Simulation summary

Task: estimate the r2SCAN meta-GGA result for ordered Ga₀.₂₅Al₀.₇₅P₀.₇₅As₀.₂₅ in R3m, #160 (on the lattice of GaAl3P3Sb).
Answer: elastic tensor component C13 24.31 GPa, elastic tensor component C33 145.4 GPa, elastic tensor component C44 43.82 GPa, Poisson's ratio from the Hill-averaged bulk and shear moduli 0.198, longitudinal wave speed c_L in a polycrystal 6.632 km/s and speed of sound (shear waves, polycrystal) 4.072 km/s

Task: estimate the r2SCAN meta-GGA result for Cr₁₃CoIr₂ intermetallic in P4/mmm, #123 (on the lattice of Fe13CoIr2) (remark: doubtful).
Answer: elastic tensor component C13 112.7 GPa, elastic tensor component C33 353.4 GPa, elastic tensor component C44 146.9 GPa, maximum atom-resolved spin moment 2.342 Bohr magnetons, Poisson's ratio from the Hill-averaged bulk and shear moduli 0.218 and longitudinal wave speed c_L in a polycrystal 6.226 km/s

Experimentally, NaMnAs (PbFCl type, P4/nmm) at ambient pressure has an ordered moment of 4.01 μB (for Mn, extrapolated to 0 K).
Task: estimate the r2SCAN meta-GGA result for NaMnAs in P4/nmm (at 4.5 GPa) (remark: doubtful: it relaxed to a cell whose proportions differ from the given one's by over 8%).
Answer: elastic tensor component C13 27.56 GPa, elastic tensor component C33 90.53 GPa, elastic tensor component C44 21.22 GPa, maximum atom-resolved spin moment 3.986 Bohr magnetons, Poisson's ratio from the Hill-averaged bulk and shear moduli 0.254 and longitudinal wave speed c_L in a polycrystal 4.365 km/s

Task: estimate the r2SCAN meta-GGA result for GdPdAl in P-62m.
Answer: elastic tensor component C13 85.72 GPa, elastic tensor component C33 142.2 GPa, elastic tensor component C44 48.70 GPa, maximum atom-resolved spin moment 7.193 Bohr magnetons, Poisson's ratio from the Hill-averaged bulk and shear moduli 0.336 and longitudinal wave speed c_L in a polycrystal 4.253 km/s